[harmonic transition-state theory on r²SCAN+rVV10//rev-vdW-DF2] the reaction Ir(CH2CHCH2)(CO)3* + O* → Ir(CH2CHCH)(CO)3* + OH* on Ir(111) precovered with 7.4 O per nm², 1.61 nm² cell (remark: the same calculation in rev-vdW-DF2 missed its lab check on clean surfaces' barriers; a ligand is bound by another atom than usual; an adsorbed state may be short-lived; the barrier may be far too high, as the path may not begin at the reactant's lowest pose; may be too fast, as any rise to the separated fragments isn't counted): log10 of the forward rate constant in site⁻¹ s⁻¹ at 200 °C and unit coverages = -3.5, log10 of the forward rate constant in site⁻¹ s⁻¹ at 300 °C and unit coverages = -0.5, log10 of the forward rate constant in site⁻¹ s⁻¹ at 400 °C and unit coverages = 1.7
[harmonic transition-state theory on optB88-vdW//rev-vdW-DF2] reaction Rh(CH2CHCHCH2)(Cp)* → Rh(cyclo[CCHCHCHCH])(CH2CHCHCH2)* + H* on Rh(111) precovered with 1.9 (Cp) per nm², supercell area of 1.57 nm² (remark: the same calculation in rev-vdW-DF2 missed its lab check on clean surfaces' barriers; an adsorbate's ring lies on the surface, and has nearly left its metal; an adsorbed state may be short-lived; may be too fast, as any rise to the separated fragments isn't counted): 200 °C forward rate constant, log10(k/s⁻¹) = 7.4, 300 °C forward rate constant, log10(k/s⁻¹) = 8.4, 400 °C forward rate constant, log10(k/s⁻¹) = 9.0
[harmonic transition-state theory on optB88-vdW//rev-vdW-DF2] the reaction Ru(dmpd)2* → Ru(CH3C(CH)CHC(CH2)CH3)(dmpd)* + H* on Ru(0001), dmpd: 2,4-dimethylpentadienyl (remark: the same calculation in rev-vdW-DF2 missed its lab check on barriers): 200 °C forward rate constant, log10(k/s⁻¹) = 11.5, 300 °C forward rate constant, log10(k/s⁻¹) = 11.8, 400 °C forward rate constant, log10(k/s⁻¹) = 12.0, 300 °C reverse rate constant per site at unit coverages, log10(k/s⁻¹) = -13.1
[harmonic transition-state theory on optB88-vdW//rev-vdW-DF2] the reaction Ru(chd)(CO)3* → Ru(cyclo[CH2CHCHCHCHCH])(CO)3* + H* on Al-terminated RuAl(100) precovered with 14.9 Al per nm², 1.61 nm² cell, chd: 1,3-cyclohexadiene (remark: the same calculation in rev-vdW-DF2 missed its lab check on clean surfaces' barriers; the surface itself rearranges; the layer is metastable; may be too fast, as any rise to the separated fragments isn't counted): 200 °C forward rate constant, log10(k/s⁻¹) = -1.8, 300 °C forward rate constant, log10(k/s⁻¹) = 0.9, 400 °C forward rate constant, log10(k/s⁻¹) = 2.9